DFT results

At the PBEsol level, Hf3SnO8 (No. 15) (remark: doubtful: it includes the strain energy of another functional's geometry) shows an energy relative to the Amm2 ordering of -4.013 meV/atom.
According to LAK, SnCP2H5I3 (No. 38) (remark: doubtful: it includes the strain energy of another functional's geometry) has a formation energy per atom of -0.06 eV/atom.
At the PET-OMAD-S (machine-learned potential) level, InGa2N3 (Imm2) shows a formation energy per atom of -0.38 eV/atom.
At the PBEsol level, a two-dimensional crystal of Pt2Se3S shows a formation energy per atom of -0.38 eV/atom.
According to r2SCAN+D3(BJ), Ag2CaH2Cl2 (No. 123) has a formation energy per atom of -0.46 eV/atom.
At the PET-OMAD-S (machine-learned potential) level, VTa5C6 (P-3m1) (remark: without LO-TO splitting) shows a highest phonon wavenumber at q = 0 (without LO–TO splitting) of 697 cm⁻¹.
According to LDA, Si2CGe (No. 156) (remark: doubtful: it includes the strain energy of another functional's geometry) has a formation energy per atom of 0.32 eV/atom.
According to r2SCAN, β-Sn3N4 (biaxially strained by -3% in the (0001) plane) has a V/N of 16.0 Å^3/atom.
According to PBEsol, HfTiO4 (No. 47) has a computed Eg^dir of 1.912 eV.
According to r2SCAN+rVV10, ZrTi3O8 (Cm) (+3% uniaxial strain along [100]) has a computed Eg^dir of 3.057 eV.
According to revPBE, Cr5P4I4 (P3m1) (+3% biaxial strain in the (0001) plane) has a computed band-gap energy of 0.00 eV.
According to rVV10, SnGeS2 (Pmn21) (at 2 GPa) has a V/N of 22.8 Å^3/atom.
According to r2SCAN, In2NSb (No. 156) has a density of 6.536 g/cc, a mean distance to the closest neighbouring atom of 2.411 Å, a unit-cell parameter a of 3.392 Å, a lattice constant c of 27.95 Å and a ⟨d⟩ from the N site to its 4 NNs of 2.138 Å.
At the PBEsol level, AgZn3SbO6 (No. 167) shows a formation energy per atom of -1.13 eV/atom.
At the GW (G₀W₀@PBE) level, S (No. 154) shows a computed band-gap energy of 3.36 eV. In experiments on S (Fddd), the band gap is 2.5 eV.
According to PBEsol, RuGe (No. 216) has a density of 7.245 g/cc, a mean distance to the closest neighbouring atom of 2.347 Å, a unit-cell parameter a of 5.420 Å and a closest interatomic contact involving ruthenium of 2.347 Å.